DFT results

an O vacancy near the interface of orthorhombic HfO2(100) on amorphous SiO2 (4.6 Å into the amorphous SiO2 from interface 2, at a site bonded to 2 Si, Fermi level at the VBM of orthorhombic HfO2, against O2 molecules) was studied in r2SCAN (remark: one site in one model; not checked against measurements), where its defect formation energy in charge state +1 equals 5.34 eV and its defect formation energy in charge state 0 equals 5.39 eV. NH2 on Br-precovered Mo(321) (7.2 Br/nm²) (cell cross-section 1.11 nm^2) was studied in rev-vdW-DF2 (remark: this method missed its lab check on clean surfaces), where its formation energy referenced to gas-phase NH3 and H2 equals -1.20 eV and its shift in adsorption energy vs. the clean surface (positive if weaker) equals 0.52 eV.